methylated a-SiO₂ representing SiOCH, with surface densities of 2.8 nm⁻² for Si-CH₃ and 1.4 nm⁻² for OH, reaction O-H* + Ru(cymene)(chd) → O-Ru(cymene)(chd·H)* (Ru(cymene)(chd) = (1,3-cyclohexadiene)(p-cymene)ruthenium) at a full inhibitor layer of acetic acid (bound by AcOH + OH* → C2H3O2* + H2O; 0.7 per nm²), 1.45 nm² cell / r²SCAN+rVV10 (remark: not checked against measurements; one patch of a glass that a learned potential made; the slab may have a lower form) / ΔE, separated reactants → adsorbed products: -0.26 eV
InGaZnO4 (P2/m), N on O's site, with its cations ordered, on the O site with 2 Ga + 2 Zn neighbours at a mean 1.99 Å, net spin 2 μB at charge +1 and 1 μB at charge 0, in a metastable form at charge 0 / HSE06 + one-dimensional multiphonon theory (remark: one charge is never the lowest (negative U); other routes probably dominate; depends on where the coupling is taken; such values missed their lab check badly, and real capture can be far faster) / electron-capture cross section of the +1 charge state at 300 K, direct multiphonon process: 3.8e-22 cm² / electron-capture cross section of the +1 charge state at 150 K, direct multiphonon process: 4.2e-23 cm² / electron-capture cross section of the +1 charge state at 450 K, direct multiphonon process: 2.9e-21 cm² / direct multiphonon electron capture coefficient at 300 K for the defect in charge state +1: 8.8e-15 cm³/s / activation energy of the electron capture cross-section near 300 K, charge state +1: 0.12 eV
OH-terminated amorphous HfO₂ (6.7 OH nm⁻²), tricarbonyl(trimethylenemethane)ruthenium adsorbed on a full inhibitor layer of 3-hexyne (bound by hexyne + H* → C6H11*; 2.5 per nm²), less one molecule per cell,, 1.19 nm² cell / transition-state theory on optB88-vdW//r²SCAN+rVV10 (remark: not checked against measurements; one patch of a glass that a learned potential made; with estimated vibrations) / Arrhenius desorption activation energy of the intact molecule at 250 °C: 0.89 eV / decadic logarithm of the molecular desorption rate constant in s⁻¹ at 150 °C: 6.9 / decadic logarithm of the molecular desorption rate constant in s⁻¹ at 250 °C: 9.0 / decadic logarithm of the molecular desorption rate constant in s⁻¹ at 350 °C: 10.3
uncovered (110) face of molybdenum, surface Mo atom (bonded to H and 10 Mo, and to C of the adsorbate; level with the adsorbate-free surface's top heavy atom) beside the adsorbed product of the step OMe* → H2C=O* + H* (earlier: OMe is adsorbed alone), coverage 0.89 per nm² / r²SCAN ΔSCF on r²SCAN+rVV10 geometries (remark: the product may have lower forms) / EB(Mo 3d5/2) (EF = 0, calibrated to one experimental line): 227.74 eV / binding energy offset of the molybdenum 3d5/2 photoemission peak from the substrate's own peak: -0.15 eV / Mo 3d5/2 CLS in the initial-state approximation, relative to the substrate peak: -0.02 eV / Mo 3d5/2 XPS shift due to final-state effects, measured from the substrate's own peak: -0.13 eV
ZnSe (F-43m), slip by 1/6[11-2] on (111), in the glide set, under 2% tensile biaxial strain in the plane / HSE06 on r²SCAN geometries (remark: not checked against measurements) / unstable SFE with out-of-plane relaxation only: 636 mJ/m² / γ-surface energy at the full slip vector, atoms relaxed only perpendicular to the slip plane: 15.2 mJ/m²
bare α-Al₂O₃ (0001) substrate, surface Al atom (bonded to 3 O, and to C of the adsorbate; 0.5 Å above the adsorbate-free surface's top heavy atom; one of 2 alike) beside reacted GaMe3 (split into CH3Ga (on O) and 2 × CH3 (on Al)), coverage 0.73 per nm² / HSE06 ΔSCF on r²SCAN+rVV10 geometries (remark: its lab check passed, but had no case like this; other products may be lower) / binding energy offset of the aluminum 2p3/2 photoemission peak from the substrate's own peak: -1.05 eV
cyclo[C(C(C)(CH₃))CHCHC(CH₂)CHCH]_ad → cyclo[C(C(C)(CH₂))CHCHC(CH₂)CHCH]_ad + H_ad on the (0001) surface of Ru / harmonic transition-state theory on optB88-vdW//rev-vdW-DF2 (remark: the same calculation in rev-vdW-DF2 missed its lab check on barriers) / decadic logarithm of the forward rate coefficient in s⁻¹ at 200 °C: 5.0 / decadic logarithm of the forward rate coefficient in s⁻¹ at 300 °C: 6.4 / decadic logarithm of the forward rate coefficient in s⁻¹ at 400 °C: 7.3 / log10 of the site-normalized backward rate constant in s⁻¹ at unit coverages, 300 °C: 6.9
hydrogen-passivated Si(111) surface with one H per outermost Si atom, surface Si atom (bonded to 2 Si, and to 2 Cl of the adsorbate; 0.7 Å above the adsorbate-free surface's top heavy atom) beside reacted Cl2 (split into 2 × Cl (on Si)), coverage 0.87 per nm² / r²SCAN ΔSCF on r²SCAN+rVV10 geometries (remark: other products may be lower) / Si 2p3/2 XPS binding energy referred to the vacuum level of the surface before adsorption and calibrated to a single measured peak: 105.92 eV / binding energy offset of the silicon 2p3/2 photoemission peak from the substrate's own peak: 1.93 eV / Si 2p3/2 CLS in the initial-state approximation, relative to the substrate peak: 1.57 eV / Si 2p3/2 XPS shift due to final-state effects, measured from the substrate's own peak: 0.36 eV
ionization of the monoanion [MoO₃F(H₂O)]⁻ to the dianion [MoO₃F(OH)]²⁻ and H⁺ in aqueous media / DLPNO-CCSD(T)/CBS//B3LYP-D4 plus ωB97M-V/SMD solvation with no outer waters and a literature proton hydration energy (remark: the same calculation in ωB97M-V/SMD missed its lab check; the method's mean absolute error on like measurements is 4.4 log units) / dissociation constant (pKa, 25 °C): 13.1